Au2GeO3 (P212121), carriers: electrons by HSE06 with spin-orbit coupling where it matters, at 300 K → density-of-states mass of the electrons in HSE06 2.48 mₑ
Zn₂TeSe (#122) by PBEsol, with the gap widened to HSE06's → electronic permittivity with the gap widened to HSE06's 6.9, static permittivity with the gap widened to HSE06's 10.1
Na₂Si₂S₅ (#63) by a photodiode's simulation (drift-diffusion, with HSE06's gap and AMSET on r2SCAN's bands) (remark: for evenly absorbed light, since the calculation absorbs none) → photodiode bandwidth 0.28 GHz, saturation current density 72.0 A/cm²
Y₂HfO₅ (#62) by DFT-HSE06 → lattice thermal conductivity along a at 300 K by the Boltzmann equation in HSE06 6.01 W/(m K), lattice thermal conductivity along b at 300 K by the Boltzmann equation in HSE06 7.99 W/(m K), lattice thermal conductivity along c at 300 K by the Boltzmann equation in HSE06 6.96 W/(m K), free path beyond which half of the heat is carried at 300 K by the Boltzmann equation in HSE06 37.5 nm, mean lattice thermal conductivity with one isotope of each element at 300 K by the Boltzmann equation in HSE06 7.03 W/(m K), share of the heat-carrying phonons' scattering that is by four-phonon collisions in HSE06 at 300 K 4.4 %
YAlCO (R-3m) by DFT-HSE06 → net moment 0.0 μB per atom
trigonal Cr₂S₃ by DFT-r2SCAN → density 3.85 g/cm³, energy above competing phases -50 meV/atom, cohesive energy 4.21 eV/atom [experiment: density = 3.87 g/cm³ (hexagonal); Cr2S3 (phase not stated): cohesive energy = 4.05 eV per atom (heats of formation)]
BaTi₅O₁₁ (#14) by DFT-r2SCAN → energy of formation -3.4 eV per atom
Ba₃Nb₂S₇ (#139) by a learned potential, harmonic, on a structure that the potential relaxed and DFT didn't → lowest optical phonon at Γ (negative if imaginary) by a learned potential 44 cm⁻¹, highest phonon at Γ without the LO shift by a learned potential 396 cm⁻¹, lowest phonon among the waves that double the cell (negative if imaginary) by a learned potential 26 cm⁻¹, most imaginary phonon (negative, or 0 if there is none) by a learned potential 0 cm⁻¹, top of the phonon spectrum by a learned potential 483 cm⁻¹, mean phonon frequency by a learned potential 177 cm⁻¹
Sr₃Cu₄Zn₄ (#71) by r2SCAN with the coupling to phonons → Sommerfeld coefficient γ in r2SCAN 19.52 mJ/(mol K²)
Zn₃Zr₂O₇ (#36) by r2SCAN+rVV10 → net moment 0.0 μB per atom
BaCu₂As₂ (#139) by DFT-r2SCAN → volume 21 Å³ per atom
BaCoTeO6 (P312) by r2SCAN+U+rVV10 → shear modulus 46 GPa, Young's modulus 122 GPa
MgHgTe₂ (#122), temperature: 300 by Boltzmann equation in the hybrid HSE06 → mean lattice thermal conductivity in HSE06 at 300 K 1.2 W/(m K), lattice thermal conductivity in its worst direction at 300 K by the Boltzmann equation in HSE06 1.20 W/(m K), ratio of the best direction's lattice thermal conductivity to the worst's at 300 K by the Boltzmann equation in HSE06 1.00, mean width of the phonons, as a share of their frequency, at 300 K by the Boltzmann equation in HSE06 3.10 %, share of the lattice thermal conductivity that is tunnelling between modes at 300 K by the Boltzmann equation in HSE06 6.00 %
Tm3N2S (P-3m1) by anisotropic Eliashberg theory in r2SCAN → superconducting temperature by anisotropic Eliashberg theory in r2SCAN 0.0 K
LiCaPd (Pnma) by DFT-r2SCAN → ratio of the second-greatest to the greatest of the three principal plasma energies 0.89, share of sunlight that a flat surface absorbs 39 %, transmittance of daylight through a film 10 nm thick 38 %, plasmonic quality −ε1/ε2 at 633 nm 0.43, reflectance at 633 nm 56 %, contrast of the reflectance between polarisations at 633 nm 4 points
Cu2(PO4)F (C2/c) by r2SCAN, with a whole hole → cross-section at the first peak of the O K edge with a whole hole 0.211 Mb, first peak of the O K edge with a whole hole 530.69 eV, first inflection of the O K edge with a whole hole 530.2 eV, tallest peak of the O K edge with a whole hole 537.2 eV
La₂CoC (#71) by DFT-r2SCAN → energy of formation -0.2 eV per atom
CaAs₂O₆ (#162), temperature: 300 by Boltzmann equation in the hybrid HSE06 → mean lattice thermal conductivity at 300 K by the Boltzmann equation in HSE06 17.95 W/(m K), lattice thermal conductivity in its worst direction at 300 K by the Boltzmann equation in HSE06 7.50 W/(m K), ratio of the best direction's lattice thermal conductivity to the worst's at 300 K by the Boltzmann equation in HSE06 3.09, mean width of the phonons, as a share of their frequency, at 300 K by the Boltzmann equation in HSE06 0.82 %, share of the lattice thermal conductivity that is tunnelling between modes at 300 K by the Boltzmann equation in HSE06 1.81 %
Ti4MoTe4 (I4/m) by r2SCAN+rVV10 → shear modulus 34 GPa, Young's modulus 82 GPa
Hf₇SiO₁₆ (#1) by at 0 K, r2SCAN → largest clamped Pockels coefficient r 1.40 pm/V, largest clamped n³r over the permittivity along the field 0.71 pm/V, clamped n³r in the best direction 13.5 pm/V
mullite-type Bi₂Al₄O₉ by Boltzmann equation in r2SCAN → share of the lattice thermal conductivity that is tunnelling between modes at 300 K by the Boltzmann equation in r2SCAN 5.60 %, ratio of the best direction's lattice thermal conductivity to the worst's at 300 K by the Boltzmann equation in r2SCAN 1.20, lattice thermal conductivity in its worst direction at 300 K by the Boltzmann equation in r2SCAN 7.89 W/(m K), mean width of the phonons, as a share of their frequency, at 300 K by the Boltzmann equation in r2SCAN 1.24 %, mean lattice thermal conductivity in r2SCAN at 300 K 8.86 W/(m K)
Sr₃WN₃(101̄1) (#176) by DFT-r2SCAN → surface energy 0.8 J/m²
hcp Pd(0001) (#194) by DFT-r2SCAN → work function 5.3 eV [experiment: Pd (Fm-3m): work function = 5.12 eV (given as chemical potential of solid metal)]
Sb₄Te₃ (#166) by r2SCAN+rVV10 → volume 32 Å³ per atom